| Crystal | Symmetry | Case | Functional | Adsorption energy of H on an anion [eV] |
|---|---|---|---|---|
| PbMgTeO6 | P42nm | (100) facet, on: anion | DFT (r2SCAN) | -2.00 |